{"formula": "TeO3", "sg": "No. 167", "case": "(01-12) surface plane, outermost layer half a layer of O, subsurface O and Te", "xc": "r²SCAN", "surface energy σ [J m⁻²]": 1.5}